Simulation summary

formula	symmetry	system	expt.	theory	remark	result
SrCaCr2O5	Pmmm	-	-	PBEsol	not the ground state	E_f -2.36 eV atom⁻¹
Mg4Zn3O7	R-3m	+2.25% uniaxial strain along [0001]	-	rigid-ion Morse (force field)	-	volume per atom 9.4 Å^3/atom
Dy3Ni2Si3	Cmcm	-	-	PBE	-	volume per atom 18.2 Å^3/atom
MgPbO2	P4/nmm	-	-	PBE	-	computed E_g^dir 1.837 eV
AlInN2	R-3m	-	-	PBEsol	doubtful: it includes the strain energy of another functional's geometry	E_f -0.48 eV atom⁻¹
Ga3AlAs3Sb	Pmm2	-	-	PET-MAD-S 1.6 (machine-learned potential)	-	Hill shear modulus 38.16 GPa; Young's modulus (Voigt–Reuss–Hill average) 94.98 GPa; polycrystalline Poisson's ratio ν (Hill average) 0.245; empirically predicted hardness H_V 5.762 GPa; polycrystalline longitudinal sound velocity 4.760 km s⁻¹; transverse acoustic velocity v_T in polycrystalline form 2.768 km s⁻¹
VNbMo2	P2/m	-	-	PET-OMAD-S (machine-learned potential)	-	E_f -0.06 eV atom⁻¹
hexagonal MgB2	-	-	formation enthalpy -0.192 eV/atom (298 K)	PBEsol	-	E_f -0.14 eV atom⁻¹
K2TaNbO6	P4mm	(001) in-plane biaxial strain of +1%	-	r2SCAN	doubtful	harmonic mean of the directional hole effective masses 1.488 m_0
Cd2AsCl	R3m	(0001)-plane biaxial strain: +2.4%, cell clamped out of plane	-	PBEsol	-	lowest zone-center optical phonon frequency (negative if imaginary) 21.50 cm⁻¹
CsCl-type VRu	-	-	-	r2SCAN	-	single-crystal elastic constant C44 103.4 GPa; polycrystalline Poisson's ratio ν (Hill average) 0.355; polycrystalline longitudinal sound velocity 6.429 km s⁻¹; transverse acoustic velocity v_T in polycrystalline form 3.049 km s⁻¹; Debye temperature derived from elastic moduli 430.5 K
C15 SrAl2	-	-	-	PBEsol+D3(BJ)	-	B_0 57 GPa
TlMnFeF6	C2/c	-	-	PBE+U	-	volume per atom 17.1 Å^3/atom
Cu3Au-type MnPd3	-	-	MnPd3 (phase not stated): ordered moment 4 μB (for Mn, neutron diffraction)	WC	-	electronic DOS in a window of about ±0.2 eV centered on the Fermi energy 1.017 states/eV per atom; spin polarization P close to the Fermi level -0.87 %; largest atomic spin magnetic moment 3.741 μB
WMo3S6Se2	Cm	-	-	PET-OMat-S+D3(BJ) (machine-learned potential)	-	volume per atom 18.1 Å^3/atom
HfNI	-	atomically thin sheet, ε_biax = -1% in plane	-	optB88-vdW	-	CBM depth below vacuum 4.24 eV
Pb4Sb2S5Te2	R-3m	under uniaxial strain of -1.6% in the [1-100] direction	-	rev-vdW-DF2	-	computed E_g^dir 0.216 eV
Sr2HfTiO6	P4/m	under uniaxial strain of -1% in the [001] direction	-	SevenNet-0 (machine-learned potential)	-	volume per atom 13.1 Å^3/atom
LaAu	Cmcm	+1% biaxial strain in the (001) plane	-	MS2	-	electronic DOS in a window of about ±0.2 eV centered on the Fermi energy 0.736 states/eV per atom; mean Fermi speed 4.409 10⁵ m/s
MnAl	Pm-3m	on the lattice of MnPt	unstrained MnAl (τ, P4/mmm): ordered moment 1.94 μB (for Mn)	PBEsol	-	largest atomic spin magnetic moment 2.618 μB
Li2PdI6	I4/mmm	-	-	PET-OMat-S (machine-learned potential)	-	volume per atom 36.4 Å^3/atom
AuCu3-type LaPb3	-	(001) in-plane biaxial strain of +2%	-	r2SCAN+SOC	-	electronic DOS in a window of about ±0.2 eV centered on the Fermi energy 0.652 states/eV per atom; average in-plane stress (tensile positive) 0.989 GPa
LiEuHfWO6	F-43m	-	-	PBEsol	-	E_f -2.70 eV atom⁻¹
ScPb2VO6	Amm2	-	-	PBEsol	-	harmonic mean of the directional hole effective masses 0.458 m_0
SnGeSe2	-	atomically thin sheet	-	PBEsol+SOC	-	harmonic mean of the directional hole effective masses 0.142 m_0
WS3	Pm-3m	-	-	RPBE	-	single-crystal elastic constant C44 24.78 GPa; polycrystalline Poisson's ratio ν (Hill average) 0.301; polycrystalline longitudinal sound velocity 5.784 km s⁻¹; transverse acoustic velocity v_T in polycrystalline form 3.087 km s⁻¹; Debye temperature derived from elastic moduli 345.2 K
LaCoGa4	Pmma	-	-	PBE	-	largest atomic spin magnetic moment 0.000 μB
Pb4S2SeTe	P2/m	(001) in-plane biaxial strain of -0.5%	-	PBE	-	E(ε) − E(0) 0.373 meV per atom; average in-plane stress (tensile positive) -0.367 GPa
Cd6TeS3Se2	Cm	-	-	MACE-MPA-0 (machine-learned potential)	-	volume per atom 29.2 Å^3/atom
Gd2Au6Zn3	R-3c	-	-	PBE+U	-	largest atomic spin magnetic moment 6.950 μB
SnSi2O6	C2	(001) in-plane biaxial strain of -2.4%	-	PBE	-	E(ε) − E(0) 3.743 meV per atom; average in-plane stress (tensile positive) -1.544 GPa
ScAlTa2O8	P2	-	-	SevenNet-l3i5 (machine-learned potential)	-	Hill shear modulus 76.58 GPa; Young's modulus (Voigt–Reuss–Hill average) 202.8 GPa; polycrystalline Poisson's ratio ν (Hill average) 0.324; polycrystalline longitudinal sound velocity 6.502 km s⁻¹; transverse acoustic velocity v_T in polycrystalline form 3.315 km s⁻¹; Debye temperature derived from elastic moduli 494.9 K